BEEF-vdW run on Sn3Si5Ge8 (space group R3m), neutral Si-on-Ge antisite defect (Si_{Ge}) (site 7 of 8), 48-atom host supercell finished: electronic DOS in a window of about ±0.4 eV centered on the Fermi energy = 0.064 states/eV per atom
DFT (PBEsol) run on hafnium zirconium aluminum carbide (HfZr3Al2C2) (space group P3m1), neutral Al self-interstitial (Al_{i}), 32-atom host supercell finished: electronic DOS in a window of about ±0.4 eV centered on the Fermi energy = 0.332 states/eV per atom